Within r2SCAN, a (010) slab of α-Y$_{2}$TiO$_{5}$ is found to have a surface energy σ of 1.17 J/m2.

GaGe$_{2}$SbTe$_{6}$ [P312, #149] was studied in r²SCAN+rVV10, where its r2SCAN Boltzmann-transport lattice thermal conductivity κ$_{l}$ along the best-conducting direction at 300 K equals 1.53 W m⁻¹ K⁻¹.

K$_{3}$NaGa$_{4}$O$_{8}$ [P2$_{1}$/c, #14] was studied in r2SCAN, where its enthalpy of formation equals -2.04 eV atom⁻¹.

Ti$_{3}$V$_{5}$Al [Imm2, #44] was studied in r2SCAN, where its atomic volume equals 15.3 Å3/atom.

CaCuNiO$_{4}$ [Pnma, #62] was studied in r2SCAN, where its atomic volume equals 9.9 Å3/atom.

Within r²SCAN+rVV10, vanadium(III) oxide hydroxide (VO(OH)) [R3m, #160] is found to have an atomic volume of 8.9 Å3/atom.

Within r²SCAN+U+rVV10, harmonic, BeCo2O4 [Fd-3m] is found to have a r2SCAN+U frequency of the lowest zone-center optical mode (imaginary reported as negative) of 263 1/cm, a r2SCAN+U wavenumber of the highest optical mode at Γ excluding the non-analytical term of 725 1/cm, a lowest vibrational frequency among modes that double the unit cell (r2SCAN with Hubbard U, negative for an unstable mode) of 163 1/cm, a lowest phonon frequency ω$_{min}$ in r2SCAN+U (negative if imaginary, otherwise set to 0) of 0 1/cm, a maximum phonon frequency (r2SCAN+U) of 807 1/cm and a mean phonon wavenumber at the r²SCAN+U level of 514 1/cm.

Within r²SCAN+rVV10, a (310) slab of IrTe$_{3}$ [Im$\bar{3}$, #204] is found to have a surface energy σ of 0.16 J/m2.

Within r2SCAN, LiMo4N5 [R3m] is found to have a total magnetic moment per atom of 0.00 μB/atom.

Bi3CdGe3As5O24 [P3] was studied in HSE06, where its atomic volume equals 11.7 Å3/atom.

Within r²SCAN+rVV10, the (210) surface of Fe2RuTe3Se3 [Pmn21] (no spin) is found to have a surface energy σ of 1.10 J/m2.

Within r2SCAN, La$_{2}$MgPd [P4/mmm, #123] is found to have a total magnetic moment per atom of 0.00 μB/atom.